Computed values

At the r²SCAN level, cubic La2O3 [Ia-3, No. 206] (temperature: 300) shows a lattice thermal conductivity along c at 300 K by the Boltzmann equation in r2SCAN of 6.47 W/(m K).
At the r²SCAN level, BeWO9P2 [P2/c, No. 13] (temperature: 300) shows a lattice thermal conductivity along c at 300 K by the Boltzmann equation in r2SCAN of 10.67 W/(m K).
According to r²SCAN, Zn3HgAg2Tl2As4Se12 [P1, No. 1] has a formation energy of -0.4 eV per atom.
According to r²SCAN, Na4Ca2O [P-3m1] has a bulk modulus of 17 GPa.